Crystal & Symmetry & System & Method & Remark & γ$_{surf}$ [J/m2] \\
\hline
BiTaTi$_2$(110) & P4/mmm & 4.9-Å-thick slab & HISS & doubtful: it includes the strain energy of another functional's geometry & 1.39 \\
ordered Mg$_{0.5}$Zn$_{0.5}$S(100) & Pnma & 9.4-Å-thick slab & r2SCAN & - & 0.45 \\
InPt$_2$Ba$_2$(010) & C2/c & 12.4-Å-thick slab & PBEsol & - & 0.86 \\
SnPbMgSe$_3$(11$\bar{2}$0) & P3m1 & 6.2-Å-thick slab & HSEsol & doubtful: it includes the strain energy of another functional's geometry & 0.52 \\
SnGe4SSe4 & R3m & (11-20) surface, 7.9 Å film & HSE06 & - & 0.19 \\
Au$_2$SrSiSe$_4$(100) & I222 & 16.4-Å-thick slab & PBEsol+D3 & doubtful: it includes the strain energy of another functional's geometry & 0.79 \\
Ni$_3$Rh(111) & Pm$\bar{3}$m & 8.2-Å-thick slab & SevenNet-0 (machine-learned potential) & - & 1.68 \\
TaNb8 & I4/mmm & (100) surface, 4.9 Å film & HSE06 & doubtful: it includes the strain energy of another functional's geometry & 2.33 \\